Calculated properties

Calculations on CH3C(N)NCH2(ads) on Cu(111) with r²SCAN+rVV10//rev-vdW-DF2 (remark: the same calculation in rev-vdW-DF2 missed its lab check) yield an energy of formation from CH4(g), NH3(g) and H2(g) of 4.85 eV.

Calculations on a Cl atom (bonded to Hf; Cl-Hf 2.36 Å) of intact adsorbed HfCl4 on bare a-Al2O3 (coverage 0.90 per nm²) with PBEsol ΔSCF on r²SCAN+rVV10 geometries (remark: its lab check passed, but had no case like this; one small patch, and a learned potential made the glass; at best metastable, as a reacted form is lower) yield a Cl 2p3/2 core-level binding energy (CLBE, from the surface's pre-adsorption vacuum level, aligned to one measured peak) of 204.70 eV.

Calculations on the reaction Rh(acac)2* + O* → Rh(acac)* + CH3C(O)2CHC(CH3)O* on Rh(111) (acac: acetylacetonate) with harmonic transition-state theory on r²SCAN+rVV10//rev-vdW-DF2 (remark: the same calculation in rev-vdW-DF2 missed its lab check on barriers; close to its periodic image, so may depend on the cell's size; DFT didn't follow the whole path; the slab's lower magnetic state isn't used) yield a base-10 logarithm of the per-site forward rate constant in s⁻¹ at 200 °C and unit coverages of -12.2, a base-10 logarithm of the per-site forward rate constant in s⁻¹ at 300 °C and unit coverages of -7.4, a base-10 logarithm of the per-site forward rate constant in s⁻¹ at 400 °C and unit coverages of -4.1 and a log10(k_rev/s⁻¹) at 300 °C, per site at unit coverages of 7.6.

Calculations on a W atom (in F4HOW; bonded to O and 4 F, and to O of the surface) of the adsorbed product of the step O-WF5* + H2O → O-WF4(OH)* + HF (earlier: WF6 binds at O-H and loses F as HF) on SiO2(101) (α-cristobalite, single SiOH: 4.9 nm⁻²) (coverage 0.61 per nm²) with r²SCAN on r²SCAN+rVV10 geometries (remark: the product may have lower forms; less sure, as electrons probably drifted into a level that the hole pulls down) yield a Bader charge of W with the core hole (hole charge included) of 3.19 e and a number of electrons gained by the adsorbate on core-hole formation from Bader analysis, which overestimates the charge transfer of 0.40.

Calculations on the O atom (of those within 4 Å) whose 1s level changes most at an O vacancy holding one H (charge -1; with two electrons trapped on metals) in InGaZnO4 in a low-density amorphous state at 5.53 g/cm³ with LAK ΔSCF on r²SCAN geometries (remark: not checked against measurements; a learned potential made the glass; some sites may ionize in a larger cell; some sites aren't minima in HSE06; some sites include a lasting rearrangement of the glass; most sites are probably less stable than at charge +1) yield a 1σ spread of the O 1s core-level binding-energy shift over 24 sites of 0.59 eV.

With harmonic transition-state theory on optB88-vdW//rev-vdW-DF2, we obtain for the decomposition of chemisorbed or physisorbed CH2CCHCCH2 to surface-bound CH2CCHCCH and H on Al/Rh-terminated RhAl(110) (remark: the same calculation in rev-vdW-DF2 missed its lab check on barriers; the barrier may be far too high, as the path may not begin at the reactant's lowest pose) a log10 of the rate constant of the forward reaction in s⁻¹ at 200 °C of 3.7, a log10 of the rate constant of the forward reaction in s⁻¹ at 300 °C of 5.4, a log10 of the rate constant of the forward reaction in s⁻¹ at 400 °C of 6.6 and a log10(k_rev/s⁻¹) at 300 °C, per site at unit coverages of 7.0.

With rev-vdW-DF2, we obtain for the reaction Mo(C6H6)(CO)2* → Mo(C6H6)(CO)* + CO* on Mo(110) (remark: this method missed its lab check; the saddle has no imaginary mode on a rigid slab; the barrier may be too low, as DFT didn't follow the whole path) a reaction barrier measured from the adsorbed reactant of 0.61 eV.

With rev-vdW-DF2, we obtain for the decomposition of chemisorbed or physisorbed SiCl3I to surface-bound SiCl2I and Cl on Ni/Si-terminated NiSi(111) (remark: this method missed its lab check) a reaction barrier measured from the adsorbed reactant of 0.67 eV and a transition-state energy referenced to the vapor-phase reactant of 0.10 eV.

With DFT-HSE06, we obtain for near-interfacial oxygen vacancy in the GeO2/Ge(001) system (3.5 Å into the amorphous GeO2 from interface 2, at a site bonded to 2 Ge) (remark: one site in one model; one charge is only metastable; this method missed its lab check) an ε(0/-1) − E_VBM, Ge of 0.95 eV, a distance of the (0/-1) trap level below EC of Ge of -0.28 eV, a (0/-1) charge transition level above the VBM of amorphous GeO2 of 4.22 eV, an EC − Et (0/-1, a-GeO2) of 0.97 eV, an ε(-1/-2) − E_VBM, Ge of 1.29 eV and a distance of the (-1/-2) trap level below EC of Ge of -0.63 eV.

Calculations on NO adsorbed on Ru/Si-terminated CsCl-type RuSi(110) (0.97 nm² cell) with RPBE//rev-vdW-DF2 (remark: not checked against measurements; at best metastable in rev-vdW-DF2; a forced packing, past saturation) yield a coverage-averaged adsorption energy at 16.5/nm², per adsorbate, negative when stable of 0.17 eV.

Calculations on an N atom (bonded to 2 C and Zr) of intact adsorbed Zr(NEtMe)4 on uncovered (111) face of CoSi2 with a terminal silicon–cobalt–silicon trilayer (coverage 0.91 per nm²) with PBEsol ΔSCF on r²SCAN+rVV10 geometries (remark: its lab check passed, but had no case like this; the hole is probably overscreened in this small cell) yield a BE(N 1s) relative to the Fermi edge with single-line experimental calibration of 398.16 eV.

Calculations on XeF2 adsorbed on H-terminated Si(110), with one H on each top Si atom (coverage 0.80 per nm², reacted: split into Xe (unbound) and 2 × F (on Si), 2 Xe-F bonds opened) with HSE06-D3//r²SCAN+rVV10 (remark: not checked against measurements; other products may be lower) yield an energy of reactive adsorption from the gas phase, negative for exothermic adsorption of -6.37 eV.

Calculations on an N atom (bonded to 2 C and Hf; one of 4 alike) of gaseous tetrakis(ethylmethylamido)hafnium (Hf(NEtMe)4) (isolated molecule) with r²SCAN on r²SCAN+rVV10 geometries yield a Bader charge on N in the ground state of -1.31 e, a Bader charge of N with the core hole (hole charge included) of -1.20 e and a spread of the N 1s initial-state shifts across like atoms (highest minus lowest) of 0.06 eV.

Calculations on CO2* on the Mo/N-terminated β-Mo2N(001) surface with rev-vdW-DF2 (remark: this method missed its lab check on binding energies) yield an adsorption free energy in the harmonic approximation at 200 °C and 10 Pa of -0.73 eV, an adsorption free energy in the harmonic approximation at 300 °C and 10 Pa of -0.48 eV and an adsorption free energy in the harmonic approximation at 400 °C and 10 Pa of -0.23 eV.

With DFT-r2SCAN, we obtain for the CsCl-type IrAl(110) / 7.9 F atoms per nm² / CsCl-type IrAl(110) junction (listed from the bottom up, close-packed rows parallel) (remark: an idealized interface; a lower structure may exist) a mean net atomic charge of interlayer F (Bader analysis) of -0.98 e, a shortest F–Al interatomic distance of 1.81 Å and a shortest F–Ir interatomic distance of 3.00 Å.

Calculations on the krypton–tin neutral-atom pair in isolation (lowest electronic state found, positive if the Sn end is positive) with scalar-relativistic r²SCAN yield a net electric dipole at a pair distance of 1.3 Å of -4.83 D, a net electric dipole at a pair distance of 1.4 Å of -5.03 D, a net electric dipole at a pair distance of 1.5 Å of -5.11 D, a net electric dipole at a pair distance of 1.6 Å of -5.09 D, a net electric dipole at a pair distance of 1.8 Å of -4.79 D and a net electric dipole at a pair distance of 2 Å of -4.26 D.

With r²SCAN+rVV10, we obtain for free-standing HfO2(111) (cubic P-43m parent phase, thickness of 5 cation layers) (at -6% biaxial strain, bare, held to its symmetry) (remark: not checked against measurements; keeps its phase only while its symmetry is held; the k-mesh can miss a band edge) a depth of the bulk conduction band minimum below the vacuum level of the positive polar face of 2.65 eV and a bulk-referenced electron affinity (negative polarization face) of 2.96 eV.

Calculations on interstitial O in wolfram (Pm-3n) (under 1 bar of O2, if no compound forms) with PBEsol on rescaled r²SCAN geometries (remark: the same calculation in r2SCAN missed its lab check on heats of solution) yield a log10 of the oxygen solubility (atoms per host atom) at 800 °C of -2.3.

Calculations on the reaction Pt(CH3)2* → Pt(CH2)(CH3)* + H* on Si-terminated PtSi(011) (axes b < a < c) with rev-vdW-DF2 (remark: this method puts whole depositions too far uphill; a pose with a barely broken bond is lower) yield a ΔE of reaction with adsorbates at infinite separation of 0.02 eV.

Calculations on the reaction N(CH3)2* → CH3NCH2* + H* on Si-terminated C49-TiSi2(021) (axes a < c < b) with harmonic transition-state theory on r²SCAN+rVV10//rev-vdW-DF2 (remark: the same calculation in rev-vdW-DF2 missed its lab check on barriers) yield a log10 of the rate constant of the forward reaction in s⁻¹ at 200 °C of -0.9, a log10 of the rate constant of the forward reaction in s⁻¹ at 300 °C of 1.5, a log10 of the rate constant of the forward reaction in s⁻¹ at 400 °C of 3.2 and a log10(k_rev/s⁻¹) at 300 °C, per site at unit coverages of 2.8.

Calculations on the (21-30) 180° domain wall in wurtzite ZnSe (an IDB* with a kink every 2½ cells, whose step moves those kinks) with r²SCAN+rVV10 yield a mean Zn bond length inside a domain of 2.444 Å, a ⟨d(Zn)⟩ at the DW of 2.442 Å and a mean zinc bond length at the transition state of the moving domain wall of 2.437 Å.

With DD-r²SCAN, we obtain for interstitial H in β-trisilicon tetranitride (net spin 0 μB at charge +1 and 1 μB at charge 0, in a metastable form at charge 0) (remark: one charge is never the lowest (negative U); from an extrapolated curve; such values missed their lab check) a relaxation energy in charge state 0, from the equilibrium geometry of charge state +1 of 1.20 eV and a Huang–Rhys factor in charge state 0, starting from the geometry of charge state +1 of 20.

With ωB97M-V//r²SCAN+rVV10, we obtain for the reaction H(g) + Cl* → HCl(g) (abstraction by a radical) at a surface C atom on otherwise H-covered diamond(111) (a neighbouring C bears H, 0.88 nm² cell) (remark: r2SCAN+rVV10 missed its lab check on barriers; no saddle was found) a ΔE‡_overall, largest rise from any state to a subsequent one, desorption step included of 0.21 eV.

Calculations on a Ga atom (bonded to 4 O at 1.82 to 1.93 Å) in amorphous In-Ga-Zn oxide (In:Ga:Zn = 5:1:6) (defect-free, quenched sample 1) with LAK on r²SCAN geometries (remark: such values missed their lab check; a learned potential made the glass) yield a ⁷¹Ga quadrupole coupling constant (C_Q) of 18.2 MHz.

Calculations on the reaction [C6H6N]* + HfCl4 → Cl* + [C6H6N]HfCl3 at a full inhibitor layer of aniline (bound by aniline → C6H6N* + ½ H2; 4.3 per nm²) on bare NiAl(110) surface (0.92 nm² cell) with r²SCAN+rVV10 (remark: not checked against measurements; a lower path may exist; from a constrained structure, not a true saddle) yield an energy of the transition state with respect to the separated reactants of 1.49 eV and a transition-state energy relative to the adsorbed state of 1.92 eV.

Calculations on the aqueous [Cu(HO2)3(H2O)]⁻ ion (square planar, doublet, ligand bound by 3 O, protonated at O ×3; ligand, in any protonation state: peroxide) with B3LYP-D4/C-PCM with no outer waters yield a highest harmonic frequency of 3792 cm^-1.

Calculations on S absorbed interstitially just under the (111) surface of Ir (1.7 S atoms/nm², most stable site up to 2.15 Å deep) with rev-vdW-DF2 (remark: this method missed its lab check on pure metals; metastable, as a structure with a displaced host atom lies lower) yield an E_abs(S) relative to gas-phase H2S minus H2 (negative = energetically favorable) of 1.91 eV and an energy referenced to sulfur adsorbed on the surface of 4.28 eV.

With r²SCAN+rVV10, we obtain for the ligand transfer F* + SiCl4 → Cl* + SiFCl3, which hands Cl to the added Al atom (originally bonded to 5 F) on α-AlF3(01-12) with one added AlF3 unit (1.92 nm² cell) a ZPE(TS) − ZPE(adsorbed state) of -0.02 eV, a zero-point energy correction to the transition-state energy, relative to the separated reactants of 0.00 eV and a ZPE correction to E_ads before reaction of 0.03 eV.

Calculations on the intermediate (IM) on the aqueous-phase pathway for Ge–Si bond breaking by NH3 in the Ge(SiH3)(OH)2-SiH3 cluster model of SiGe (3 further explicit waters, etchant at 1 mol/L, direct path with no adduct; at this point: with the bond broken and a new group on the center) with ωB97M-V/SMD//B3LYP-D4 yield an IAO atomic charge at the Ge centre of 1.27 e, a leaving-silicon IAO charge of -0.26 e and a WBI of the newly formed Ge–N bond of 0.59.

Calculations on the coincidence interface of Mo(110) with N-terminated TiN(111) (matched at 14:13 surface cells, rotated by 0.8°, TiN strained by 0.2% and -2.7%) with DFT-PBEsol (remark: the same calculation in r2SCAN missed its lab check; an idealized interface) yield an adhesion energy of 5.73 J/m² and a separation energy of the interface, with interfacial atoms staying on their original sides of 6.21 J/m².

Calculations on CH3C adsorbed on Mo/Si-terminated tetragonal MoSi2(110) with r²SCAN+rVV10//rev-vdW-DF2 (remark: the same calculation in rev-vdW-DF2 missed its lab check) yield an E_f (vs. CH4(g), H2(g)) of 1.08 eV.

Calculations on an O atom (bonded to 2 In and 1 Ga; 2.95 Å from the defect) at an O vacancy (charge +2; the missing O was bonded to 2 In and 1 Ga; nearest metals Ga at 2.0 Å, In at 2.0 Å, In at 2.9 Å, In at 3.4 Å and Ga at 3.5 Å) in amorphous phase of In-Ga-Zn-O with 1:2:1 cation stoichiometry with HSE06 on r²SCAN geometries (remark: such values missed their lab check; a learned potential made the glass; includes a lasting rearrangement of the glass) yield a C_Q(¹⁷O) of 4.79 MHz.